{"formula": "TaZrTe₄", "sg": "P2/m", "xc": "rVV10", "average DOS within approximately ±0.2 eV of the Fermi level [states/eV per atom]": 0.568}
{"formula": "ordered LuSc₀.₅In₀.₅N₂", "sg": "I4̄m2", "xc": "DFT (PBEsol)", "lattice constant a [Å]": 4.647, "unit cell dimension c [Å]": 9.266, "mass per unit volume [g/cm3]": 9.388, "average nearest-neighbor distance ⟨d_NN⟩ [Å]": 2.283, "shortest Sc–neighbor distance in the first coordination shell [Å]": 2.261, "maximum distance from Sc to its first-shell neighbors [Å]": 2.324}